First-principles data

Within PBEsol+DMFT, orthorhombic FeMn (Pmma, no. 51) is found to have a largest lasting moment of a d shell in the paramagnet of 0.347 μB, a largest instantaneous moment of a d shell of 2.064 μB and a mass enhancement of the quasiparticles of 1.490. Within PBEsol+DMFT, tetragonal ordered TiMnCoGa0.5Al0.5 (P-4m2, no. 115) is found to have a largest lasting moment of a d shell in the paramagnet of 1.174 μB, a largest instantaneous moment of a d shell of 2.117 μB and a mass enhancement of the quasiparticles of 1.885.